Calculated properties

* polar orthorhombic (Pca21) ZrO2 with Ga on 6.25% of the cation sites and compensating vacancies on 1.56% of the O sites, (111) film at +2% biaxial strain, one quasi-random Zr30Ga2O63 cell, uniform polarization reversal with oxygen crossing the cation planes, through Pbcm: r2SCAN+rVV10 (remark: not checked against measurements) activation barrier for ferroelectric switching 155.1 meV per formula unit, end-point energy difference of the switching path (final minus initial) at fixed dopant arrangement 14.0 meV per formula unit, half the switched polarization along c 79.1 μC/cm2, spontaneous polarization in the film thickness direction 45.0 μC/cm2